Simulation summary

## zircon-type ZrSiO4, C-for-O substitution
DD-RSH-CAM results
remark: this charge state isn't settled
minimum C–O interatomic distance in charge state +6: 1.21 angstrom
Δr(C) from the lattice site, q = +6: 1.97 angstrom
minimum C–O interatomic distance in charge state +4: 1.12 angstrom
Δr(C) from the lattice site, q = +4: 1.04 angstrom
minimum C–Si interatomic distance in charge state 0: 1.80 angstrom
Δr(C) from the lattice site, q = 0: 0.19 angstrom